Simulation summary

formula  system  method  remark  ¹⁷O quadrupolar coupling constant C_Q [MHz]  quadrupole asymmetry parameter η
amorphous indium-gallium oxide (2:1 In:Ga)  O atom (bonded to 2 In and 2 Ga; 3.49 Å from the defect) at an O vacancy (charge +2; the missing O was bonded to 3 In and 1 Ga; nearest metals Ga at 2.1 Å, In at 2.4 Å, In at 2.6 Å, Ga at 3.2 Å and In at 3.3 Å)  DFT-r2SCAN  such values missed their lab check; a learned potential made the glass  3.41  0.69